Simulation summary

Within r2SCAN meta-GGA, the V-Co-Ir compound VCo2Ir (space group P4/mmm) is found to have an absolute value of the nuclear quadrupole coupling constant of cobalt of 19.9 MHz and a max. NQR freq. (Co) of 4.10 MHz. Within r2SCAN meta-GGA, Ca2Co5B4 (space group Fmmm) is found to have an absolute value of the nuclear quadrupole coupling constant of boron of 0.653 MHz and a max. NQR freq. (B) of 0.333 MHz. Ti2Ta2Pt (space group I4/mmm) was studied in r2SCAN meta-GGA, where its absolute value of the nuclear quadrupole coupling constant of tantalum equals 1113 MHz and its max. NQR freq. (Ta) equals 239 MHz. Within r2SCAN meta-GGA, LuMoO4Cl (space group P-1) is found to have an absolute value of the nuclear quadrupole coupling constant of molybdenum of 1.97 MHz, a max. NQR freq. (Mo) of 0.581 MHz, a chlorine electric field gradient (Vzz) of 4.41 ×10²¹ V/m², an asymmetry parameter η of the Cl EFG tensor of 0.81, an absolute value of the nuclear quadrupole coupling constant of chlorine of 8.71 MHz and a max. NQR freq. (Cl) of 4.81 MHz. Cs2NaMn(CN)6 (space group P2_1/c) was studied in r2SCAN meta-GGA, where its absolute value of the nuclear quadrupole coupling constant of sodium equals 0.753 MHz, its max. NQR freq. (Na) equals 0.398 MHz, its manganese electric field gradient (Vzz) equals 11.5 ×10²¹ V/m², its asymmetry parameter η of the Mn EFG tensor equals 0.46, its absolute value of the nuclear quadrupole coupling constant of manganese equals 91.4 MHz and its max. NQR freq. (Mn) equals 26.4 MHz. Within r2SCAN meta-GGA, the Zr-Pd-Bi compound Zr2Pd2Bi (space group P4/mbm) is found to have an absolute value of the nuclear quadrupole coupling constant of palladium of 81.7 MHz, a max. NQR freq. (Pd) of 23.0 MHz, a bismuth electric field gradient (Vzz) of -18.9 ×10²¹ V/m², an asymmetry parameter η of the Bi EFG tensor of 0.00, an absolute value of the nuclear quadrupole coupling constant of bismuth of 193 MHz and a max. NQR freq. (Bi) of 32.2 MHz. C12H10F13IN2S (space group P-1) was studied in r2SCAN+rVV10, where its absolute value of the nuclear quadrupole coupling constant of iodine equals 99.2 MHz and its max. NQR freq. (I) equals 28.1 MHz. Within r2SCAN meta-GGA, Na2LuWO4(PO4) (space group Ibca) is found to have an absolute value of the nuclear quadrupole coupling constant of lutetium of 634 MHz, a max. NQR freq. (Lu) of 125 MHz, a tungsten electric field gradient (Vzz) of -10.1 ×10²¹ V/m², an asymmetry parameter η of the W EFG tensor of 0.97, a phosphorus electric field gradient (Vzz) of 1.49 ×10²¹ V/m² and an asymmetry parameter η of the P EFG tensor of 0.26. hafnium zirconium manganese telluride (Hf3Zr3MnTe2) (space group P-62m) was studied in r2SCAN meta-GGA, where its absolute value of the nuclear quadrupole coupling constant of zirconium equals 12.3 MHz, its max. NQR freq. (Zr) equals 3.65 MHz, its manganese electric field gradient (Vzz) equals 0.16 ×10²¹ V/m², its asymmetry parameter η of the Mn EFG tensor equals 0.00, its absolute value of the nuclear quadrupole coupling constant of manganese equals 1.24 MHz and its max. NQR freq. (Mn) equals 0.372 MHz. potassium cerium copper fluoride (KCeCu2F8) (space group I422) was studied in r2SCAN+U, where its absolute value of the nuclear quadrupole coupling constant of copper equals 64.0 MHz, its max. NQR freq. (Cu) equals 32.0 MHz, its fluorine electric field gradient (Vzz) equals 9.08 ×10²¹ V/m² and its asymmetry parameter η of the F EFG tensor equals 0.28. Sc4SiCSb (space group Cmcm) was studied in r2SCAN meta-GGA, where its absolute value of the nuclear quadrupole coupling constant of antimony equals 95.6 MHz and its max. NQR freq. (Sb) equals 28.5 MHz. Within r2SCAN meta-GGA, the Ba-Mg-In compound BaMg2In3 (space group Cmcm) is found to have an absolute value of the nuclear quadrupole coupling constant of magnesium of 2.23 MHz and a max. NQR freq. (Mg) of 0.637 MHz. Within r2SCAN+rVV10, rubidium niobium iodide (Rb6NbI12) (space group R-3) is found to have an absolute value of the nuclear quadrupole coupling constant of niobium of 1.71 MHz and a max. NQR freq. (Nb) of 0.285 MHz. Within r2SCAN+rVV10, KGeBr3 (space group Pna2_1) is found to have an absolute value of the nuclear quadrupole coupling constant of germanium of 17.9 MHz and a max. NQR freq. (Ge) of 2.95 MHz. Within r2SCAN meta-GGA, rubidium platinum sulfide (RbPt2S3) (space group R-3m) is found to have an absolute value of the nuclear quadrupole coupling constant of sulfur of 10.7 MHz and a max. NQR freq. (S) of 5.49 MHz. barium zinc fluoride (Ba2ZnF7) (space group C2/c) was studied in r2SCAN meta-GGA, where its absolute value of the nuclear quadrupole coupling constant of zinc equals 2.88 MHz and its max. NQR freq. (Zn) equals 0.777 MHz. Within r2SCAN meta-GGA, barium copper gallium sulfide (BaCu3GaS4) (space group P3_221) is found to have an absolute value of the nuclear quadrupole coupling constant of gallium of 11.7 MHz and a max. NQR freq. (Ga) of 6.35 MHz. the Mn-Ir-Zn compound MnIrZn2 (space group I4/mmm) was studied in r2SCAN meta-GGA, where its absolute value of the nuclear quadrupole coupling constant of zinc equals 12.0 MHz and its max. NQR freq. (Zn) equals 3.61 MHz. calcium bismuth chromium oxide (Ca2BiCrO6) (space group P2_1/m) was studied in r2SCAN+U, where its absolute value of the nuclear quadrupole coupling constant of bismuth equals 187 MHz and its max. NQR freq. (Bi) equals 30.7 MHz. C14H18Br2N2O2 (space group P2_1/c) was studied in r2SCAN+rVV10, where its absolute value of the nuclear quadrupole coupling constant of nitrogen equals 3.43 MHz, its max. NQR freq. (N) equals 2.88 MHz, its bromine electric field gradient (Vzz) equals 69.9 ×10²¹ V/m², its asymmetry parameter η of the Br EFG tensor equals 0.04, its absolute value of the nuclear quadrupole coupling constant of bromine equals 522 MHz and its max. NQR freq. (Br) equals 261 MHz. Within r2SCAN meta-GGA, Mg14ZnBi (space group Amm2) is found to have an absolute value of the nuclear quadrupole coupling constant of bismuth of 62.9 MHz and a max. NQR freq. (Bi) of 9.94 MHz. BaAg2SiTe2S2 (space group C2) was studied in r2SCAN+rVV10, where its absolute value of the nuclear quadrupole coupling constant of sulfur equals 16.1 MHz and its max. NQR freq. (S) equals 8.96 MHz. zirconium gallium antimonide (Zr2GaSb) (space group P2_1/m) was studied in r2SCAN meta-GGA, where its absolute value of the nuclear quadrupole coupling constant of antimony equals 109 MHz and its max. NQR freq. (Sb) equals 31.8 MHz. the Nb-Ni-Rh-Ir compound NbNiRhIr (space group Pmmm) was studied in r2SCAN meta-GGA, where its absolute value of the nuclear quadrupole coupling constant of nickel equals 1.90 MHz, its max. NQR freq. (Ni) equals 0.994 MHz, its rhodium electric field gradient (Vzz) equals 5.88 ×10²¹ V/m² and its asymmetry parameter η of the Rh EFG tensor equals 0.35. manganese gallium iridium oxide (MnGaIrO6) (space group C2/c) was studied in r2SCAN+U, where its absolute value of the nuclear quadrupole coupling constant of gallium equals 5.59 MHz and its max. NQR freq. (Ga) equals 3.02 MHz. LaCuSiN (space group P4/nmm) was studied in r2SCAN meta-GGA, where its absolute value of the nuclear quadrupole coupling constant of copper equals 13.3 MHz, its max. NQR freq. (Cu) equals 6.66 MHz, its silicon electric field gradient (Vzz) equals -1.30 ×10²¹ V/m², its asymmetry parameter η of the Si EFG tensor equals 0.00, its nitrogen electric field gradient (Vzz) equals 0.08 ×10²¹ V/m² and its asymmetry parameter η of the N EFG tensor equals 0.00. Within r2SCAN+rVV10, cesium sodium yttrium chloride (CsNaYCl5) (space group C2/c) is found to have an absolute value of the nuclear quadrupole coupling constant of sodium of 2.00 MHz, a max. NQR freq. (Na) of 1.03 MHz, an yttrium electric field gradient (Vzz) of 3.94 ×10²¹ V/m² and an asymmetry parameter η of the Y EFG tensor of 0.28. Within r2SCAN+rVV10, GaSbO3 (space group R-3) is found to have an absolute value of the nuclear quadrupole coupling constant of antimony of 465 MHz, a max. NQR freq. (Sb) of 140 MHz, an oxygen electric field gradient (Vzz) of 8.70 ×10²¹ V/m², an asymmetry parameter η of the O EFG tensor of 0.91, an absolute value of the nuclear quadrupole coupling constant of oxygen of 5.39 MHz and a max. NQR freq. (O) of 1.45 MHz. Within r2SCAN meta-GGA, the Mg-In-Ga compound Mg3In2Ga2 (space group P-1) is found to have an absolute value of the nuclear quadrupole coupling constant of gallium of 23.2 MHz and a max. NQR freq. (Ga) of 12.6 MHz. Within r2SCAN meta-GGA, the Y-Ag-In compound Y2AgIn (space group P4/mmm) is found to have an absolute value of the nuclear quadrupole coupling constant of indium of 162 MHz and a max. NQR freq. (In) of 27.0 MHz. C18H28N2O2 (space group P-1) was studied in r2SCAN+rVV10, where its absolute value of the nuclear quadrupole coupling constant of nitrogen equals 4.85 MHz and its max. NQR freq. (N) equals 3.71 MHz. Within r2SCAN meta-GGA, titanium indium aluminum carbide (Ti4InAlC2) (space group P-6m2) is found to have an absolute value of the nuclear quadrupole coupling constant of aluminum of 16.5 MHz, a max. NQR freq. (Al) of 4.95 MHz, a carbon electric field gradient (Vzz) of 0.27 ×10²¹ V/m² and an asymmetry parameter η of the C EFG tensor of 0.00.